{"formula": "Si(100)-(2×1) with H-Si-Si-H surface dimers (one H per dimer atom)", "case": "reaction Si-H* + B2H6 → Si-B2H5* + H2, A = 1.18 nm², P = 10 Pa", "xc": "transition-state theory on ωB97M-V//r²SCAN+rVV10", "remark": "r2SCAN+rVV10 missed its lab check on sticking probabilities; a lower path may exist; other bonds change too", "Arrhenius activation energy E_a with the adsorbed state as initial state, T = 250 °C [eV]": 1.72, "log10 of the rate constant from the adsorbed state in s⁻¹ at 250 °C": -4.1, "log10(k_rev/s⁻¹) at 250 °C": 10.1, "log10 of the probability of reaction per gas-surface collision at 250 °C": -17.0}
{"formula": "quartz (silicon dioxide)", "sg": "P3221, trigonal", "case": "vanadium substitutional on Si, M_tot = 0 μ_B at q = +1, M_tot = 1 μ_B at q = 0", "xc": "DD-r²SCAN", "remark": "such values missed their lab check", "relaxation energy in charge state +1, from the equilibrium geometry of charge state 0 [eV]": 1.36, "Huang–Rhys factor for lattice relaxation after the charge-state change 0 → +1, evaluated in charge state +1": 23, "effective phonon energy ħΩ in charge state +1, along the +1/0 configuration coordinate [meV]": 49, "relaxation energy in charge state 0, from the equilibrium geometry of charge state +1 [eV]": 1.40, "Huang–Rhys factor for lattice relaxation after the charge-state change +1 → 0, evaluated in charge state 0": 24, "effective phonon energy ħΩ in charge state 0, along the +1/0 configuration coordinate [meV]": 50}